According to r2SCAN+U and HSE06, Ca3MnN3 (P6_3/m, #176) has a highest polar LO phonon frequency of 795 1/cm.
According to r²SCAN, Zn3InAlO6 (R3m, #160) has a highest polar LO phonon frequency of 743 1/cm.
According to r2SCAN+rVV10 and HSE06, C5H11CoNO7S (P21) has a highest polar LO phonon frequency of 3646 1/cm.
According to r²SCAN, SrCaSn2O6 (Pmc2_1, #26) has a highest polar LO phonon frequency of 735 1/cm.
At the r²SCAN level, spinel zirconium(IV) nitride shows a highest polar LO phonon frequency of 710 1/cm.
According to r²SCAN, BaSrV4N8 (P-31m, #162) has a highest polar LO phonon frequency of 1035 1/cm.
According to r²SCAN, lithium peroxide (C2/m, #12) has a highest polar LO phonon frequency of 707 1/cm.
According to r2SCAN and HSE06, Ca2LuRuO6 (P2_1/c, #14) has a highest polar LO phonon frequency of 745 1/cm.
At the r²SCAN level, Ba2PbB6O12 (R-3c, #167) shows a highest polar LO phonon frequency of 1504 1/cm.
According to r²SCAN, Nb2Ir2GaSb (I-42d, #122) has a highest polar LO phonon frequency of 263 1/cm.
At the r²SCAN level, beryllium sulfide (P6_3mc, #186) shows a highest polar LO phonon frequency of 674 1/cm.
According to r2SCAN and r2SCAN+rVV10, Zn2In2S5 (R3m) has a highest polar LO phonon frequency of 409 1/cm.